First-principles data

## isolated Hf adatom on Cu(110)
transition-state theory on r²SCAN+rVV10 results
remark: this method missed its lab check on barriers; the adatom is metastable, as it's lower once it enters or rearranges the surface; the adatom is partly embedded, or the surface buckles under it; the prefactor is assumed, and may be tenfold off; only a scale, as the barrier is under 3 kT
site-exchange rate per path with a top-layer atom, 25 °C: 5.5e+11 s⁻¹
site-exchange rate per path with a top-layer atom, 100 °C: 7.4e+11 s⁻¹
site-exchange rate per path with a top-layer atom, 250 °C: 1e+12 s⁻¹
site-exchange rate per path with a top-layer atom, 400 °C: 1.3e+12 s⁻¹